Calculated properties

crystal; symmetry; system; functional; remark; result
AlI3* → AlI2* + I* on Al/Ni-terminated NiAl(110) with 3.0 Me-amd per nm²; -; 1.64 nm² cell, Me-amd: N,N'-dimethylacetamidinate; rev-vdW-DF2; "this method missed its lab check on clean surfaces' barriers; any barrier to entering the layer is left out; no saddle, as the path falls straight to the products"; peak energy of the proposed reaction pathway with respect to the gaseous reactant -0.41 eV
hydroxylated monoclinic HfO2(-111) with terminal and bridging OH densities of 2.3 and 2.3 nm⁻² respectively; -; band of the O-H stretch of hydrogen-bonded OH bonded to two Hf (one mode per cell) at the reacting site after the step OH* + MeSO3H → O3SMe* + H2O, 1.3 nm² cell; GGA-PBEsol; "such values missed their lab check in r2SCAN+rVV10; the product may have lower forms"; ν̃_harm 3517 1/cm
wurtzite AlN; P63mc; C on N's site next to Si on Al's site, charge 0, Cs symmetry, local vibrational mode: the only one, shared by the defect's Si and C; r2SCAN meta-GGA; -; "ν_harm 953 1/cm; harmonic frequency with ¹³C substituted for ¹²C at the defect C atom 927 1/cm; harmonic frequency with the defect's ²⁸Si replaced by ³⁰Si 948 1/cm"
amorphous oxide of In and Zn in the atomic ratio 5:1; -; "O atom (bonded to 3 In; 3.25 Å from the defect) at an O vacancy (charge 0; the missing O was bonded to 3 In; nearest metals In at 1.8 Å, In at 1.9 Å, In at 2.4 Å, Zn at 3.0 Å and In at 3.8 Å)"; LAK on r²SCAN geometries; "such values missed their lab check; a learned potential made the glass"; ¹⁷O QCC (C_Q) -4.49 MHz
gas-phase dissociative ionization e⁻ + MgCp2(NH3) → MgCp(NH3) + Cp⁺ + 2 e⁻; -; -; B2GP-PLYP-D3(BJ)//ωB97X-D3(BJ); not checked against measurements; 0 K thermochemical limit for the reaction 11.62 eV
α-cristobalite SiO2(101) with a single-silanol density of 4.9 nm⁻²; -; "reaction O-SiH2(NHtBu)* + N2O → O-SiH(NHtBu)(OH)* + N2 (oxidant's insertion; following O-H* + SiH2(NHtBu)2 → O-SiH2(NHtBu)* + tBuNH2; the grafted Si is bonded to one O of the surface), 1.63 nm² cell"; transition-state theory on HSE06-D3(BJ)//r²SCAN+rVV10 with a CCSD(T) cluster correction; "not checked against measurements; a lower path may exist"; "log10 of the number of barrier crossings per second per free site from the gas at 1 Torr and 100 °C -21.7; log10 of the number of barrier crossings per second per free site from the gas at 1 Torr and 200 °C -16.4; log10 of the number of barrier crossings per second per free site from the gas at 1 Torr and 300 °C -12.9; log10 of the number of barrier crossings per second per free site from the gas at 1 Torr and 400 °C -10.5; log10 surface reaction rate constant (s⁻¹, from the adsorbed state, 100 °C) -15.0; log10 surface reaction rate constant (s⁻¹, from the adsorbed state, 200 °C) -9.0"
reaction Ru(chd)(CO)3* → Ru(chd)(CO)2* + CO* on Ru(10-15) precovered with 5.9 NH per nm²; -; 1.69 nm² cell, chd: 1,3-cyclohexadiene; harmonic transition-state theory on r²SCAN+rVV10//rev-vdW-DF2; "the same calculation in rev-vdW-DF2 missed its lab check on clean surfaces' barriers; the layer rearranges into a higher form than its reference, and a lower one may exist; the search may have missed a lower arrangement of the layer; may be too fast, as any rise to the separated fragments isn't counted"; decadic logarithm of the reactive sticking coefficient at 300 °C in the absence of blocking by the layer 0.0
WC; P-6m2, no. 187; gold impurity atoms dissolved, rich limits set by the pure elements or spontaneous vacancies, ignoring other compounds; RPBE on r²SCAN geometries; "the same calculation in r2SCAN missed its lab check; this route is in doubt"; "equilibrium activation energy for diffusion by the C vacancy mechanism, relative to its most stable site (W-rich limit) 8.77 eV; C-rich equilibrium activation enthalpy of diffusion via V_C, with its most stable site as the zero of energy 9.98 eV"
aqueous conversion of [Sn(C3H2O4)2(H2O)2] (octahedral, singlet, ligand bound by 4 carboxyl O) to [Sn(C3H2O4)(C3H3O4)(OH)(H2O)] (octahedral, singlet, ligand bound by 4 carboxyl O, protonated at carboxyl O); -; "balanced by liquid water; ligand, in any protonation state: malonate"; LC-ωPBE-D3(BJ)/SMD//B3LYP-D4 with no outer waters; not checked against measurements; standard Gibbs energy difference (products − reactants) at 25 °C 6.4 kJ/mol
Co(iPr-dad)2 adsorbed on Co/Si-terminated CoSi(100) precovered with 3.8 I per nm²; -; 1.56 nm² cell, iPr-dad: 1,4-diisopropyl-1,4-diazabutadiene; r²SCAN+rVV10//rev-vdW-DF2; "the same calculation in rev-vdW-DF2 missed its lab check on clean surfaces; the energy of spin polarization is rev-vdW-DF2's; the search may have missed a lower arrangement of the layer; the slab's lower magnetic state isn't used"; ΔE_ads (negative for stable adsorption) -2.24 eV
extra hydrogen atom in an interstitial position near the boundary between HfO2 (amorphous) and WS2 (monolayer); -; 5.6 Å into the amorphous HfO2 from interface 2, bonded to 1 O at charge +1, bonded to 3 Hf at charge -1; r²SCAN+rVV10; "one site in one model; the H stays a proton, with its electrons on the stack's own atoms; its depth differs with its charge; the same calculation in HSE06 missed its lab check"; disproportionation energy U_eff for 2 D^q → D^(q+1) + D^(q−1), q = 0 -3.99 eV
clean Ir(111) single-crystal surface; -; ordered monolayer of the carboxylic acid C7H6O2 (R-COOH → RCOO* + ½ H2, R = phenyl), 5.24 molecules per nm², 2 per cell; BEEF-vdW on rev-vdW-DF2 geometries; "this kind of calculation missed its lab check; such changes were mostly too negative"; WF shift vs. uncoated substrate -2.32 eV
amorphous oxide of Ga and Zn in the atomic ratio 1:1; -; "Zn atom (with a share of the trapped electrons; neighbours O at 1.94, 1.94 and 2.03 Å; nearest metal Ga at 2.36 Å; 5.75 Å from the defect) at interstitial H (charge -1; as a hydroxyl; nearest metals Ga at 2.4 Å, Zn at 2.5 Å, Zn at 2.5 Å, Ga at 2.8 Å and Ga at 3.0 Å)"; LAK on r²SCAN geometries; "such values missed their lab check; a learned potential made the glass; metals trap two of the electrons"; "C_Q(⁶⁷Zn) 16.0 MHz; η_Q 0.56"
unsupported (100) nanosheet comprising 6 cationic layers of antipolar Pbca-Hf0.5Zr0.5O2; -; indexed on a 10.0 × 5.2 × 5.1 Å cell, Hf and Zr in alternate planes, with 2 H2O taken up on each face per 27 Å² cell; r²SCAN on r²SCAN+rVV10 geometries; "the same calculation in r2SCAN+rVV10 missed its lab check; the bare film is only metastable"; total-energy change on adsorption per H2O added to the pristine slab (negative if stabilizing) -1.758 eV
amorphous InGaZnO_x (In/Ga/Zn molar ratio 2/2/1); -; "interstitial H (charge -1; with two electrons trapped on metals)"; r2SCAN meta-GGA; "not checked against measurements; a learned potential made the glass; without the cell's charged background, about 0.2 eV higher per unit of positive charge; with the core hole its sign may differ; some sites may ionize in a larger cell; some sites aren't minima in HSE06; some sites include a lasting rearrangement of the glass; most sites are probably less stable than at charge +1"; "O 1s core-level shift ΔE_B in the initial-state approximation, averaged over O within 4 Å of the defect excluding hydroxyl groups and referenced to those atoms without the defect (mean value for 33 sites) -0.06 eV; initial-state O 1s binding energy shift (averaged over non-hydroxyl O within 4 Å of the defect, relative to the same atoms in the defect-free structure, minimum of 33 sites) -0.30 eV; highest of 33 per-site averages of the initial-state O 1s XPS binding energy shift for non-hydroxyl oxygen within 4 Å of the defect, with respect to the same atoms in its absence 0.17 eV"
fluorinated α-Al2O3(0001), with 10.2 F per nm²; -; reaction Al(CF3COO)* + 2 F* → Al vacancy + AlF2(CF3COO)(g) at a top Al atom (originally bonded to 3 F and 3 O), in a rebuilt form of the surface, 1.37 nm² cell; rev-vdW-DF2//r²SCAN+rVV10; "not checked against measurements; the surface has many rebuilt forms, and lower ones may exist"; etch product desorption energy 4.78 eV